monoclinic ZrO₂ (P2₁/c), Al_Zr, charge state -1
functional: DFT-r2SCAN
minimum principal value of the onsite force-constant tensor Φ_ii of the aluminum atom: 9.2 eV/Å²
on-site IFC of Al (intermediate axis): 11.4 eV/Å²
largest eigenvalue of the on-site force-constant matrix of Al: 16.1 eV/Å²